Task: estimate the LAK on r2SCAN geometries result for a Zn atom (bonded to 4 O; 3.67 Å from the defect) at interstitial H (charge -1; as a hydroxyl; nearest metals Zn at 2.5 Å, Zn at 2.5 Å, Zn at 3.2 Å, Ga at 3.6 Å and In at 3.6 Å) in amorphous InGaZnO4 of low density (4.75 g/cm³) (remark: such values missed their lab check; a learned potential made the glass; metals trap two of the electrons, and in HSE06 such forms are almost never as stable as charge +1; the sign means little, as η is near 1).
Answer: ⁶⁷Zn C_Q -25.8 MHz